DFT results

LDA gives Ge on the C site (Ge_C) in GaTi2C MAX phase (site fraction 1/8) (remark: doubtful: it includes the strain energy of another functional's geometry) an energy of substitution of 3.92 eV. HISS gives the (110) surface of Heusler HfPd2Sn [Fm-3m] (6.9 Å film) a calculated Eg of 0.00 eV. HSE06 predicts that Sc4C2SSe (11-20) [P-6m2] (5.2 Å thick layer) has a calculated direct band gap of 1.204 eV. GFN1-xTB (tight binding) predicts that Bi2Se3 [Cm] has a Voigt–Reuss–Hill shear modulus of 12.36 GPa, a modulus of elasticity (Hill average) of 33.75 GPa and a Hill-averaged Poisson ratio of 0.365. As measured, Bi2Se3 (R-3m) has a Young's modulus of 58.6 GPa (film, polycrystalline, (00l)-textured, nanoindentation). r2SCAN+D3(BJ)-ATM+SOC gives Lu on the Pd site (Lu_Pd) in pyrite-type palladium diselenide (site fraction 1/8) (remark: doubtful: it includes the strain energy of another functional's geometry) an energy of substitution of -2.77 eV. PBEsol gives NiCs2Po2 (010) [Immm] (4.2 Å thick layer) an E_surf of 0.36 J/m². r2SCAN predicts that La6SbTe3S2 [C2/m] has a cell parameter a of 7.658 angstrom, a b-axis lattice constant of 13.27 angstrom and a unit-cell parameter c of 7.856 angstrom. r2SCAN-L predicts that TaTi5 [P-62m] (remark: doubtful: it includes the strain energy of another functional's geometry) has a heat of formation of 0.06 eV atom⁻¹. AM05 gives CaAu2GaAl [I-4m2] an electronic density of states near the Fermi level (within about 0.2 eV) of 0.458 states/eV per atom. PBEsol gives AlInNSb [P3m1] (remark: doubtful) an average Fermi velocity of 4.007 10⁵ m/s. HSE12 predicts that the (11-20) surface of MgCdHg2Te4 [R3m] (11.5 Å film) has a calculated direct band gap of 1.828 eV. optB86b-vdW gives the (101) surface of Mg3AuAg2 [P4/mmm] (9.3 Å film) an electronic density of states near the Fermi level (within about 0.2 eV) of 0.362 states/eV per atom. r2SCAN gives SnPb4Te5 (100) [Immm] (4.5 Å thick layer) a calculated direct band gap of 1.292 eV. Experiment gives Pb0.8Sn0.2Te (alloy, Fm-3m) a band gap of 0.21 eV (300 K, p-type, electrolyte contact, near-surface region, capacitance-voltage extrapolation). HSE06 predicts that Pd substituting for Cu in a sheet of Cu2SnCl6 (1 in 8) (remark: doubtful) has an IP of 6.13 eV. HSE06 predicts that the (11-20) surface of Pb4GeTe5 [R-3m] (4.5 Å film) has an electron affinity χ of 3.49 eV. r2SCAN+SOC predicts that the (001) surface of MgY2Se3 [I4/mmm] (8.6 Å film) (remark: doubtful: it includes the strain energy of another functional's geometry) has an E_surf of 0.89 J/m². PBEsol gives Zn2In2O5 [R3m] an effective mass of electrons of 0.14 m_e. rev-vdW-DF2 predicts that Sb on the Bi site (Sb_Bi) in Bi2La4AsN2 [C2/m] (site fraction 1/6) has an electronic density of states near the Fermi level (within about 0.4 eV) of 0.349 states/eV per atom. TM predicts that Al3W2Ge [Amm2] (remark: doubtful: it includes the strain energy of another functional's geometry) has an enthalpy of mixing ΔH_mix from the I4/mmm end members WGe2 and WAl2 of -30.72 meV/atom. r2SCAN predicts that Zn4Y2Mg [C2/m] has an incompressibility of 69 GPa. OFR2 gives a sheet of TiSnPtS6 [Cm] (2 layers) (remark: doubtful) an electron affinity χ of 5.09 eV. HSE06 predicts that Pd3Mg2As2 [C2/m] (remark: doubtful: it includes the strain energy of another functional's geometry) has a heat of formation of -0.68 eV atom⁻¹. optB86b-vdW gives Pt4Ag2Se7S [C2] (far pair) an electronic density of states near the Fermi level (within about 0.4 eV) of 0.455 states/eV per atom. PBEsol predicts that a neutral vacancy on the Au sublattice (V_Au) (8-fold site) in CuAu3Mg4 [R-3m] (vs. pure elements, 32 atoms/cell) has an E_form of 1.08 eV.